We ran hybrid DFT (HSE06) on Rb2Na2MgZn3As4 (space group Fmm2) (at 1.5 GPa) and found that its a-axis length is 8.470 Å, its b-axis lattice constant is 8.526 Å, its c lattice constant is 16.05 Å, its ρ_calc is 4.224 g/cm^3, its mean nearest-neighbour (NN) spacing is 2.785 Å and its shortest Na–X distance (X in the first shell) is 3.039 Å.

When H4NF (space group P-43m) is calculated with hybrid DFT (HSE06), the a-axis length is 3.289 Å, the ρ_calc is 1.728 g/cm^3, the mean nearest-neighbour (NN) spacing is 1.164 Å, the shortest N–X distance (X in the first shell) is 1.034 Å and the longest N–X distance (X = first-shell neighbor) is 1.034 Å. In the lab, H4NF (hexagonal, P63mc) shows a density of 1.015 g/cm³.

When monoclinic intermetallic BaZnIn (space group C2/m, No. 12) is calculated with DFT (r2SCAN), the a-axis length is 11.62 Å, the b-axis lattice constant is 5.055 Å, the c lattice constant is 8.272 Å, the ρ_calc is 5.991 g/cm^3, the mean nearest-neighbour (NN) spacing is 3.040 Å and the average distance from Ba to its 16 nearest neighbors is 3.758 Å.

When orthorhombic intermetallic LaRh₂Pt₃ (space group Cmmm, No. 65) is calculated with DFT (PBEsol), the a-axis length is 5.292 Å, the b-axis lattice constant is 9.289 Å, the c lattice constant is 4.322 Å, the ρ_calc is 14.54 g/cm^3, the mean nearest-neighbour (NN) spacing is 2.717 Å and the average distance from La to its 18 nearest neighbors is 3.312 Å.

We ran r2SCAN+D3(BJ) on 4H-SnS₂ (at a pressure of 4.5 GPa) and found that its a-axis length is 3.604 Å, its c lattice constant is 11.07 Å, its ρ_calc is 4.878 g/cm^3, its mean nearest-neighbour (NN) spacing is 2.542 Å, its shortest Sn–X distance (X in the first shell) is 2.541 Å and its longest Sn–X distance (X = first-shell neighbor) is 2.544 Å. Experimentally, SnS2 (berndtite, P-3m1) at ambient pressure has a density of 4.5 g/cm³ (synthetic). Experimentally, SnS2 (berndtite-4H, P63mc) at ambient pressure has a = 3.65, c = 11.8 Å.

When tetragonal GaAl₂P₃ (gallium aluminum phosphide) (space group I-4m2, No. 119) (ε_biax = +1% in the (001) plane) is calculated with DFT (r2SCAN), the a-axis length is 3.905 Å, the c lattice constant is 16.23 Å, the ρ_calc is 2.908 g/cm^3, the mean nearest-neighbour (NN) spacing is 2.374 Å, the shortest Ga–X distance (X in the first shell) is 2.376 Å and the longest Ga–X distance (X = first-shell neighbor) is 2.376 Å.

When Ga5N2As3 (space group Imm2) is calculated with DFT (r2SCAN), the a-axis length is 3.677 Å, the b-axis lattice constant is 18.38 Å, the c lattice constant is 5.167 Å, the ρ_calc is 5.720 g/cm^3 and the mean nearest-neighbour (NN) spacing is 2.122 Å.

We ran DFT (r2SCAN) on BaCaBi2O4I2 (space group Amm2) (+1% biaxial strain in the (001) plane) and found that its a-axis length is 5.830 Å, its b-axis lattice constant is 5.945 Å, its c lattice constant is 13.78 Å, its ρ_calc is 6.348 g/cm^3, its mean nearest-neighbour (NN) spacing is 2.553 Å and its shortest Bi–X distance (X in the first shell) is 2.213 Å.

We ran DFT (r2SCAN) on BaSr2CaSe4 (space group Cmmm) (+1.5% biaxial strain in the (010) plane) and found that its a-axis length is 9.030 Å, its b-axis lattice constant is 12.51 Å, its c lattice constant is 4.506 Å, its ρ_calc is 4.364 g/cm^3, its mean nearest-neighbour (NN) spacing is 3.088 Å and its shortest Sr–X distance (X in the first shell) is 3.130 Å.

When ScInS3 (space group P21/m) (-0.75% uniaxial strain along [010]) is calculated with HSE06+D3, the a-axis length is 6.485 Å, the b-axis lattice constant is 3.818 Å, the c lattice constant is 10.06 Å, the ρ_calc is 3.453 g/cm^3, the mean nearest-neighbour (NN) spacing is 2.461 Å and the shortest In–X distance (X in the first shell) is 2.381 Å.

We ran hybrid DFT (HSE06) on Cd2ZnSe3 (space group Cc) and found that its a-axis length is 7.333 Å, its b-axis lattice constant is 12.74 Å, its c lattice constant is 7.315 Å, its ρ_calc is 5.426 g/cm^3, its mean nearest-neighbour (NN) spacing is 2.534 Å and its lattice angle β of the conventional cell is 109.2 °.

When Cd3Zn2Se4Te (space group Imm2) is calculated with hybrid DFT (HSE06), the a-axis length is 4.260 Å, the b-axis lattice constant is 21.58 Å, the c lattice constant is 5.999 Å, the ρ_calc is 5.489 g/cm^3, the mean nearest-neighbour (NN) spacing is 2.563 Å and the average distance from Se to its 4 nearest neighbors is 2.581 Å.